orthorhombic GaIn₂Se₄Tl (space group I222) | G₀W₀@r2SCAN (with r2SCAN's spin-orbit coupling added) | computed Eg^dir (G0W0+SOC): 1.01 eV | computed Eg,dir − Eg (G0W0+SOC): 0.00 eV
rhombohedral InO₂Rb (space group R3̄m) | G₀W₀@r2SCAN (with r2SCAN's spin-orbit coupling added) | computed Eg^dir (G0W0+SOC): 4.27 eV | computed Eg,dir − Eg (G0W0+SOC): 0.17 eV